Calculated properties

Within r2SCAN+rVV10, scheelite-type yttrium arsenate is found to have a hole mass (harmonic mean over directions) of 1.809 m_e.